We ran DFT (r2SCAN) on Hg2Zn2S3Te (P3m1) and found that its average volume per atom is 25 Å³/atom.